Calculated properties

At the DFT-r2SCAN level, K4Ni(N3)6·2H2O in P-1 shows a magnetic moment of 0.00 μB/atom.
At the r2SCAN+rVV10 level, orthorhombic Cs5AtBr4 in Immm shows an average Bader volume of Cs of 41.6 Å3, an average Bader volume of At of 66.1 Å3 and an average Bader volume of Br of 49.7 Å3.
At the DFT-r2SCAN level, monoclinic Mg7Eu6H26 in C2/m shows a density ρ of 4.16 g/cm3.
According to DFT-r2SCAN, LaTi2Zn9 in R-3m has an electron occupation of the 5d subshell per lanthanum atom of 3.3, an occupied La 5d band center relative to the Fermi level of -2.45 eV, an electron occupation of the 4f subshell per lanthanum atom of 0.2, an occupied La 4f band center relative to the Fermi level of -1.52 eV, an electron occupation of the 3d subshell per titanium atom of 3.1 and an occupied Ti 3d band center relative to the Fermi level of -1.18 eV.
At the DFT-r2SCAN level, hexagonal AuIr2Mg3La3 in P-62m shows a magnitude of CQ(Mg) of 2.06 MHz and a highest Mg NQR frequency of 0.548 MHz.
According to DFT-r2SCAN, triclinic TlNaP2O7 in P-1 has an electron effective mass me* at 22° to [1−11] of 0.50 m₀, an electron effective mass me* at 5° to [110] of 0.56 m₀ and an electron effective mass me* at 22° to [10−1] of 0.96 m₀.
At the DFT-r2SCAN level, Y5GaSe4 in I4/m shows a main component Vzz of the EFG tensor at Ga of 2.42 ×10²¹ V/m², an EFG asymmetry parameter η at the Ga site of 0.00, a magnitude of CQ(Ga) of 10.0 MHz, a highest Ga NQR frequency of 5.01 MHz, a main component Vzz of the EFG tensor at Se of 2.31 ×10²¹ V/m² and an EFG asymmetry parameter η at the Se site of 0.49.
According to r2SCAN+rVV10, orthorhombic SnInCa4P2 in Amm2 has a bare intraband plasma frequency ħω_p of 2.41 eV, a lowest of the three principal unscreened plasma energies of 0.59 eV, an energy of the lowest plasmon mode of 12.97 eV, a solar absorptivity of the opaque material of 51 %, a luminous transmittance of a 10 nm thick film of 33 % and a spectral width of the hyperbolic regime of 0.98 eV.
According to r2SCAN+rVV10, monoclinic AuBO3 in P2_1/c has an electron occupation of the 5d subshell per gold atom of 8.8, an occupied Au 5d band center relative to the valence band maximum of -3.46 eV, an electron occupation of the 2p subshell per boron atom of 1.0, an occupied B 2p band center relative to the valence band maximum of -4.84 eV, an electron occupation of the 2p subshell per oxygen atom of 4.9 and an occupied O 2p band center relative to the valence band maximum of -3.61 eV.
According to DFT-r2SCAN, hexagonal Ga6Rh4Sr in P-6m2 has a spectral width of the hyperbolic regime of 0.00 eV and an average imaginary part of the interband relative permittivity (800–2500 nm) of 55.
At the DFT-r2SCAN level, monoclinic Am3Cs2O6 in C2/m shows a formation energy from the elements of -2.69 eV per atom.
According to DFT-r2SCAN, BiAl(PO4)2 in C2/m has a calculated E_gap of 4.22 eV.